Q: What does optB88-vdW//rev-vdW-DF2 give for CCHCHCCHC(C)O adsorbed on the Rh(211) surface (remark: the same calculation in rev-vdW-DF2 missed its lab check)?
A: The formation energy (against CH4(g), H2O(g) and H2(g)) is 7.63 eV.

Q: What does rev-vdW-DF2 give for MoN adsorbed on the Mo(110) surface (remark: this method missed its lab check)?
A: The formation energy (against Mo(s), NH3(g) and H2(g)) is 0.13 eV.

Task: estimate the PBEsol on r2SCAN geometries result for zirconium vacancy in amorphous Zr61Ni39 (average over sites) (remark: not checked against measurements; a learned potential made the glass; only 2 sites gave a value; sites were chosen for an easy hop of the host's atom).
Answer: formation energy (against bulk Zr) 2.97 eV

Task: estimate the r2SCAN+rVV10//rev-vdW-DF2 result for CCC(C)O adsorbed on the Ru(10-11) surface (remark: the same calculation in rev-vdW-DF2 missed its lab check).
Answer: formation energy (against CH4(g), H2O(g) and H2(g)) 5.72 eV

Task: estimate the HISS result for interstitial O in amorphous InGaZnO4 (cooled at 270 K/ps) (at a site where it rests at charge 0 as a peroxide ion, with O bonded to Zn at 2.00 Å, In at 2.07 Å, Ga at 2.30 Å, and O bonded to Ga at 1.95 Å, In at 2.31 Å, In at 2.56 Å, Fermi level at the conduction band minimum, against ½O2) (remark: a learned potential made the glass; not checked against measurements, and a related check on crystals missed; one site in one model; includes a lasting rearrangement of the glass).
Answer: formation energy (charge -2) -1.57 eV

Task: estimate the r2SCAN+rVV10//rev-vdW-DF2 result for SiI/RuSi(110) (CsCl-type, Ru/Si-terminated) (remark: the same calculation in rev-vdW-DF2 missed its lab check).
Answer: formation energy (against SiH4(g), HI(g) and H2(g)) -1.63 eV

Task: estimate the r2SCAN+rVV10//rev-vdW-DF2 result for WO(OH) adsorbed on the W(110) surface (remark: the same calculation in rev-vdW-DF2 missed its lab check).
Answer: formation energy (against W(s), H2O(g) and H2(g)) -2.22 eV

Q: What does RPBE//rev-vdW-DF2 give for adsorbed N atom on NH-precovered Ir(111), NH precoverage 5.8 × 10¹⁴ cm⁻² (lateral cell area: 1.03 nm²) (remark: the same calculation in rev-vdW-DF2 missed its lab check on clean surfaces)?
A: The formation energy (against NH3(g) and H2(g)) is 1.59 eV and the change in adsorption energy from the clean surface (positive if weaker) is 0.69 eV.